{"formula": "am-InGaZnO4", "case": "O atom (bonded to 1 Ga and 2 Zn; to 1 Ga and 3 Zn without the defect; 2.69 Å from the defect) at an O vacancy holding two H (charge +2; as one H on metal and a hydroxyl; the missing O was bonded to 1 In, 1 Ga and 1 Zn; nearest metals Ga at 1.8 Å, In at 2.4 Å, Zn at 2.5 Å, Zn at 3.0 Å and Ga at 3.6 Å)", "xc": "LAK on r2SCAN geometries", "remark": "such values missed their lab check; a learned potential made the glass", "nuclear quadrupole coupling constant C_Q of ¹⁷O [MHz]": 3.70}